compound & space group & theory & volume [Å³/atom] \\
\hline
Sc2Co3Ga5 & Ibam & r2SCAN & 14.9 \\